First-principles data

We ran LDA on SnGeS3Se in P1 (-1.5% biaxial strain parallel to (001)) and found that its energy relative to the unstrained cell is 0.478 meV/atom and its mean in-plane stress, positive in tension is -0.225 GPa.
We ran PBE+D3(BJ) on HfZr2TaSe8 in C2/m (sheared by +1.2% between the [001] and [010] axes) and found that its energy relative to the unstrained cell is 0.492 meV/atom and its shear stress is 0.561 GPa.
We ran PET-MAD-S 1.6 (machine-learned potential) on hcp La in P63/mmc (uniaxial strain ∥ [11-20]: -2.4%) (remark: doubtful: it relaxed to a cell whose proportions differ from the given one's by over 8%) and found that its energy relative to the unstrained cell is 2.418 meV/atom and its uniaxial stress, positive in tension is -0.893 GPa.
We ran PBEsol on Sn2SSe in Pmm2 (under uniaxial strain of -1.5% in the [010] direction, other dimensions fixed) and found that its energy relative to the unstrained cell is 2.746 meV/atom and its uniaxial stress, positive in tension is -2.346 GPa.
We ran PET-MAD-S 1.6 (machine-learned potential) on In4Ga2P3As3 in Cm (-1% biaxial strain parallel to (001)) and found that its energy relative to the unstrained cell is 2.043 meV/atom and its mean in-plane stress, positive in tension is -1.324 GPa.
We ran PET-OMat-S+D3(BJ) (machine-learned potential) on W3MoS4Se4 in Cm (sheared by +4.5% between the [001] and [010] axes) and found that its energy relative to the unstrained cell is 9.421 meV/atom and its shear stress is 3.580 GPa.
When BaZrSi3O9 in P-6c2 (-1.5% biaxial strain in the (0001) plane) is calculated with rigid-ion Morse (force field), the energy relative to the unstrained cell is 3.092 meV/atom and the mean in-plane stress, positive in tension is -2.290 GPa.
We ran PET-OMAD-S (machine-learned potential) on VTiCN in P4/mmm (uniaxial strain ∥ [001]: -2%) and found that its energy relative to the unstrained cell is 6.998 meV/atom and its uniaxial stress, positive in tension is -12.89 GPa.
When β-SiC (+1.5% biaxial strain parallel to (110)) is calculated with r2SCAN, the energy relative to the unstrained cell is 8.239 meV/atom and the mean in-plane stress, positive in tension is 8.406 GPa.
When InAl2N3 in P3m1 (-4.5% biaxial strain parallel to (0001)) is calculated with PET-OMat-S (machine-learned potential), the energy relative to the unstrained cell is 61.62 meV/atom and the mean in-plane stress, positive in tension is -18.99 GPa.
We ran r2SCAN on MgZnO2 in Cm (uniaxial strain ∥ [010]: -1.2%) and found that its energy relative to the unstrained cell is 0.728 meV/atom and its uniaxial stress, positive in tension is -1.572 GPa.
When Ge5SiN8 in R-3m (+3% equibiaxial strain in (0001), other strain components zero) is calculated with PBE (remark: doubtful), the energy relative to the unstrained cell is 29.39 meV/atom.
When Al4As3Sb in R3m (+1.2% biaxial strain in the (10-10) plane) is calculated with GFN1-xTB (tight binding), the energy relative to the unstrained cell is 2.038 meV/atom and the mean in-plane stress, positive in tension is 1.174 GPa.
We ran PET-OMAD-S (machine-learned potential) on LaB2C2 in P4/mbm (uniaxial strain ∥ [110]: +0.5%) and found that its energy relative to the unstrained cell is 0.478 meV/atom and its uniaxial stress, positive in tension is 2.491 GPa.
We ran LDA on GeSi2O6 in C2 (+3% uniaxial strain along [100]) (remark: doubtful: it includes the strain energy of another functional's geometry) and found that its energy relative to the unstrained cell is 6.970 meV/atom.
When Ru2Co2PtAl5 in P4mm (-1.2% uniaxial strain along [001]) is calculated with MACE-MPA-0 (machine-learned potential), the energy relative to the unstrained cell is 1.471 meV/atom and the uniaxial stress, positive in tension is -3.080 GPa.